zinc-blende ZnS [F-43m], Ag substituting for Zn, 1 in 27
functional: DFT-PBEsol
substitution energy E_sub: 2.36 eV

antiperovskite Ca3SnO, sulfur on the tin site (S_Sn), 1-in-7 replacement
functional: DFT-PBEsol
substitution energy E_sub: 0.41 eV

In7P2As2Sb3 [Cm], germanium on the arsenic site (Ge_As) (site 2 of 2), 1-in-6 replacement
functional: DFT (LDA)
remark: doubtful: it includes the strain energy of another functional's geometry
substitution energy E_sub: 0.97 eV

TlCuMnSe2 [I-4m2], bismuth on the manganese site (Bi_Mn), 1-in-5 replacement
functional: DFT (r2SCAN)
remark: not the ground state
substitution energy E_sub: 2.46 eV

CdS (cadmium sulfide) [Cm], arsenic on the sulfur site (As_S) (site 4 of 6), 1-in-24 replacement
functional: DFT-PBEsol
substitution energy E_sub: 2.32 eV

La2Rh3Ge [R-3m], indium on the germanium site (In_Ge), 1-in-4 replacement
functional: PET-MAD-S 1.6 (machine-learned potential)
substitution energy E_sub: 0.74 eV

SrAuAg [Pnma], lanthanum on the strontium site (La_Sr), 1-in-8 replacement
functional: AM05
remark: doubtful: it includes the strain energy of another functional's geometry
substitution energy E_sub: 0.06 eV

CaB2C2 [I4/mcm], indium on the calcium site (In_Ca), 1-in-8 replacement
functional: hybrid DFT (HSE06)
remark: doubtful: it includes the strain energy of another functional's geometry
substitution energy E_sub: 4.58 eV

Pd20Te7 [R-3], Ni substituting for Pd (site 3 of 4), 1 in 20
functional: r2SCAN+rVV10
remark: doubtful: it includes the strain energy of another functional's geometry
substitution energy E_sub: 0.77 eV

Sc4Ir3Ni [I4/mmm], cobalt on the iridium site (Co_Ir) (site 1 of 2), 1-in-12 replacement
functional: PET-OMat-S (machine-learned potential)
substitution energy E_sub: 1.41 eV

MnFe2Pt2Ni [P2/m], aluminum on the platinum site (Al_Pt), 1-in-16 replacement
functional: PET-OMat-S (machine-learned potential)
substitution energy E_sub: -0.48 eV

NiAs-type ScTe [P63/mmc], Sb substituting for Sc, 1 in 18
functional: hybrid DFT (HSE06)
remark: doubtful
substitution energy E_sub: 3.66 eV